{"compound": "Pt2S3", "space_group": "R-3m", "method": "r2SCAN+D4", "bulk modulus [GPa]": 56}
{"compound": "Y2Ni2Hg", "space_group": "Immm, No. 71", "method": "DFT-r2SCAN", "bulk modulus [GPa]": 95}
{"compound": "NiAsO3", "space_group": "P-31m, No. 162", "method": "DFT-r2SCAN", "bulk modulus [GPa]": 103}
{"compound": "Ga4Sb2O9", "space_group": "Pbam", "method": "DFT-r2SCAN", "bulk modulus [GPa]": 108}
{"compound": "Sr2Ir2Sn", "space_group": "Immm, No. 71", "method": "r2SCAN+rVV10", "bulk modulus [GPa]": 85}
{"compound": "ZrMnSi", "space_group": "Pnma", "method": "DFT-r2SCAN", "bulk modulus [GPa]": 127}
{"compound": "Er2NiS", "space_group": "R-3m, No. 166", "method": "DFT-r2SCAN", "bulk modulus [GPa]": 88}
{"compound": "ScZrAs2", "space_group": "I4_1/amd, No. 141", "method": "DFT-r2SCAN", "bulk modulus [GPa]": 110}
{"compound": "CaSi7N10", "space_group": "Pc, No. 7", "method": "r2SCAN+rVV10", "bulk modulus [GPa]": 165}
{"compound": "In3PTe3", "space_group": "R3m, No. 160", "method": "r2SCAN+rVV10", "bulk modulus [GPa]": 35}
{"compound": "Bi4MgO9", "space_group": "P2/c, No. 13", "method": "DFT-r2SCAN", "bulk modulus [GPa]": 91}
{"compound": "bismuth nickelate", "space_group": "P-1, No. 2", "method": "r2SCAN+U", "bulk modulus [GPa]": 126}